Simulation summary

At the r²SCAN level, La₂MgNi₂ [#71] shows a field gradient Vzz (La) of 6.17 ×10²¹ V/m², a field gradient's asymmetry (La) of 0.75, a quadrupole coupling size (La) of 30.7 MHz, a highest NQR line (La) of 6.19 MHz, a field gradient Vzz (Mg) of 2.06 ×10²¹ V/m² and a field gradient's asymmetry (Mg) of 0.15.